A neutral Zr vacancy defect (site 2 of 3) in triclinic WTa2Zr3C6 (space group P1, #1) (relative to the pure elements, supercell of 36 atoms) was studied in DFT-PBEsol, where its defect formation enthalpy ΔH_f equals 6.18 eV.
Within DFT-r2SCAN, a neutral Ru vacancy defect in tetragonal RuV5Si2 (space group P-4m2, #115) (relative to the pure elements, supercell of 32 atoms) is found to have a defect formation enthalpy ΔH_f of 3.90 eV.